Calculated properties

rhombohedral GdNaSSe (R3m) / SevenNet-0 (machine-learned potential) / E_f -1.8 eV per atom
orthorhombic HgPdCs₂I₅Cl (Fmm2) / GGA-PBE / E_f -1.0 eV per atom
W3MoSi8 (Cmmm) / PET-MAD-S 1.6 (machine-learned potential) (remark: without LO-TO splitting) / maximum zone-center phonon frequency (no LO-TO splitting) 443 cm⁻¹
tetragonal Hf₂Si (I4/mcm), (101)-oriented surface, 14.0 Å film / GGA-PBEsol / calculated electronic band gap 0.0 eV
rhombohedral W₄Nb (R3̄m) / MACE-MPA-0 (machine-learned potential) / K_0 343 GPa
tetragonal NiCoHfSi₂ (I4̄m2), Pd_Co center, 1 in 5 / GGA-PBE / electronic density of states near the Fermi level (within about 0.4 eV) 0.594 states/eV per atom / spin polarisation in the vicinity of the Fermi level -1.94 % / maximum spin magnetic moment on a single atom 0.425 μB
cubic BSb (F4̄3m), (110)-oriented surface, 9.3 Å film / GGA-PBE (remark: doubtful) / calculated minimum direct band gap 0.983 eV
orthorhombic Al₃P₂As (Imm2), (010)-oriented surface, 17.6 Å film / PBE+D3 (remark: doubtful: it includes the strain energy of another functional's geometry) / surface formation energy 1.1 J/m2
monoclinic ordered MoS₁.₅Se₀.₅ (C2/m), two-dimensional (2D) nanosheet, 2 layers / DFT-LDA / calculated minimum direct band gap 1.623 eV
trigonal TaSi₃C₄ (P3m1), Sc_Ta center, 1 in 4 / GGA-PBE / energy of substitution -0.5 eV
trigonal Al₆C₃SeS₂ (P31m), (101̄0)-oriented surface, 15.5 Å film / HSEsol / electron affinity χ 3.0 eV
orthorhombic Ta₂O₅ (Cmmm) / GGA-PBEsol / E_f -2.9 eV per atom [expt.: Ta2O5 (phase not stated): formation enthalpy -486 kcal/mol (298 K)]